Calculated properties

MgCdZnTe2Se [C2]
functional: DFT-HSE06
direction-averaged hole mass mh (harmonic mean): 0.325 m0
polycrystalline shear modulus in the Voigt-Reuss-Hill approximation: 17.26 GPa
modulus of elasticity (Hill average): 45.82 GPa
ω_max(Γ) of the simulation cell: 290.0 cm⁻¹
ΔH_mix relative to MgCdZnSe3 (Imm2) and MgCdZnTe3 (Imm2): 17.48 meV/atom
isotropic Poisson ratio (VRH): 0.328

Zr2Nb2CO3 [Cmmm]
functional: optB88-vdW
density of states within about 0.2 eV of the Fermi energy: 0.395 states/eV per atom

NiNO2F6 [Cmmm], P = 1.5 GPa
functional: PBEsol+SOC
density of states within about 0.2 eV of the Fermi energy: 0.671 states/eV per atom
largest atomic spin magnetic moment: 0.368 μ_B
highest atom-resolved orbital moment mL in absolute value: 0.042 μ_B

Ga3AlPBi2As [Pmm2]
functional: PET-MAD-S 1.6 (machine-learned potential)
polycrystalline shear modulus in the Voigt-Reuss-Hill approximation: 31.70 GPa
modulus of elasticity (Hill average): 79.49 GPa
ω_max(Γ) of the simulation cell: 369.3 cm⁻¹
ΔH_mix relative to Ga3AlPAs3 (Pmm2) and Ga3AlPBi3 (Pmm2): 51.34 meV/atom
isotropic Poisson ratio (VRH): 0.254
polycrystalline longitudinal elastic wave velocity vl: 4.014 km/s

Mn-Tl-Al compound MnTlAl2 [I4/mmm]
functional: PET-OMat-S (machine-learned potential)
remark: not the ground state; without LO-TO splitting
ω_max(Γ): 261 cm⁻¹

Ti2Rh6B [Fm-3m]
functional: HISS
calculated VBM–CBM gap: 0.00 eV

FrLiZnPo2 [I-4m2]
functional: DFT-r2SCAN
V/N: 34.8 Å³/atom

Ir6SiGe [I-42m]
functional: rSCAN
density of states within about 0.4 eV of the Fermi energy: 0.569 states/eV per atom
ΔH_mix relative to Ir3Si (I4/mcm) and Ir3Ge (I4/mcm): 2.365 meV/atom